Computed values

According to r²SCAN+rVV10, MoO2Cl2 adsorbed on a full inhibitor layer of benzoic acid (bound by PhCOOH → C7H5O2* + ½ H2; 2.0 per nm²), less one molecule per cell, on Mo (110), bare (supercell area of 1.54 nm²) has a shortest adsorbate–surface O–Mo distance (O of the adsorbate, Mo of the surface) of 2.04 Å, an interatomic distance of the closest molecule–surface molybdenum–molybdenum pair of 2.29 Å, a h(Mo) of the precursor above the uppermost heavy atom of the unperturbed layer of -0.5 Å and a Bader net charge of the adsorbate of -2.51 e.